Calculated properties

We ran DD-RSH-CAM on Mg2SiO4 (dimagnesium silicate) (P-3m1) and found that its computed lowest direct bandgap is 9.196 eV. When Mg2SiO4 (forsterite, Pnma) is measured, the band gap is 8.7 eV (300 K, normal-incidence specular reflectance).